Simulation summary

Al3PAs2 (P3m1), point defect v_Al^{0} (next to 3 As and 1 P), pure-element reservoirs, 24-atom supercell / PBEsol (remark: doubtful: it includes the strain energy of another functional's geometry) / defect formation energy: 3.99 eV
ScSbSeSTe, freestanding sheet / HSE06 / calculated band gap: 1.99 eV
Al3GaIn2P6 (Cm) / PBEsol / mean electronic relative permittivity: 9.520 / long-wavelength refractive index (mean over directions): 3.086
Zn5CdS3Se3 (P3m1), point defect Ga_Zn (site 5 of 5), 5% Ga-doped / r²SCAN (remark: doubtful: the moment doesn't fit the electron count, so bands are partly filled on this k-mesh) / net spin moment of the cell: 0.556 μB / largest spin moment on one atom: 0.148 μB